Calculated properties

Crystal; Symmetry; Method; ΔH_f [eV/atom]
RbAuTe (rubidium gold telluride); Cmcm; HSEsol; -0.69
Cs2Sr2(O2)3; P63/m; r²SCAN; -1.57